- Ag₃TaZn₂ (No. 123): r²SCAN ρλ product along [001] 15.81 10⁻¹⁶ Ω m²
- MoPd₄ (No. 166), on the lattice of Ta4Mo: PBEsol ρλ product along [001] 20.12 10⁻¹⁶ Ω m²
- AuLiSn (No. 194): PBEsol ρλ product along [001] 9.810 10⁻¹⁶ Ω m²
- Ru2Rh (P63/mmc): PBEsol ρλ product along [001] 5.125 10⁻¹⁶ Ω m²
- AgAu₂Y₃ (No. 123): PBEsol ρλ product along [001] 13.51 10⁻¹⁶ Ω m²
- Cu₂Si (No. 129), on the lattice of Ni2Si: PBEsol ρλ product along [001] 10.33 10⁻¹⁶ Ω m²
- LaPdGe2Si (I4mm): r²SCAN ρλ product along [001] 43.24 10⁻¹⁶ Ω m²
- CN₂TiV₂ (No. 164), on the lattice of TiNb2CN2: r²SCAN ρλ product along [001] 11.72 10⁻¹⁶ Ω m²